{"formula": "NbMo4Si3", "sg": "I4/mcm", "case": "(301) surface", "xc": "DFT (r2SCAN)", "electron work function [eV]": 4.32}
{"formula": "MoGa2", "sg": "Cmcm, no. 63", "case": "(010)-oriented surface", "xc": "DFT (r2SCAN)", "electron work function [eV]": 4.28}
{"formula": "Fe2Co3Si", "sg": "P-3m1", "case": "(10-10) surface", "xc": "DFT (r2SCAN)", "electron work function [eV]": 4.65}
{"formula": "Gd2Pd2In", "sg": "P4/mbm, no. 127", "case": "(201)-oriented surface", "xc": "DFT (r2SCAN)", "electron work function [eV]": 3.45}